Simulation summary

At the rVV10 level, Sn3Ge3Se2Te4 (space group Cm, No. 8) (at 3 GPa) shows a calculated band gap E_g of 0.3 eV.